Simulation summary

At the r2SCAN with HSE06 band edges level, Ir on Mg's site in MgZn7Se8 [F-43m] (an ordered alloy) shows a no-phonon line energy for electron trapping by the defect in charge state +1 of 1.57 eV, a reorganisation energy λ for electron capture by a centre of charge +1 of 0.25 eV, a mean phonon energy ħω for electron capture at q = +1 of 24 meV, a lower bound on the HR factor for electron capture at charge +1 of 10.4, a classical electron capture barrier for charge state +1 of 1.75 eV and a full width at half maximum of the emission band at 300 K for electron capture at charge +1 of 0.28 eV. According to HSE06, Au on Al's site in InAl3P4 [P-43m] (an ordered alloy) has a ZPL energy for hole capture by the -2 charge state of 1.42 eV, a lattice reorganization energy λ (h⁺ capture, initial q = -2) of 0.19 eV, an average phonon energy for hole capture in charge state -2 of 33 meV, a HR factor S, lower limit (h⁺ capture, charge state -2) of 5.7, a classical barrier ΔE_b for non-radiative hole capture in the -2 charge state of 2.04 eV and a luminescence band maximum for radiative capture of a hole by the defect with charge -2 of 1.24 eV.